* bare W(110) as against amorphous SiO2 with 4.1 × 10¹⁴ OH/cm², initial uptake of (cyclopentadienyl)tris(dimethylamido)hafnium after the inhibitor C6H6 (100 Pa; a full layer wherever it stays), precursor at 10 Pa: transition-state theory on optB88-vdW//r2SCAN+rVV10 (no better than guessing on published processes) (remark: r2SCAN+rVV10 missed its lab check on sticking probabilities; first steps on ideal surfaces, not a film's selectivity; one patch of a glass that a learned potential made; the slab has a lower form; this approach missed its lab check on selectivity; uptake on W(110) is rough) log10[uptake rate on W(110) / uptake rate on SiO2] at 150 °C -16.2, log10[uptake rate on W(110) / uptake rate on SiO2] at 250 °C -15.2, log10[uptake rate on W(110) / uptake rate on SiO2] at 350 °C -14.5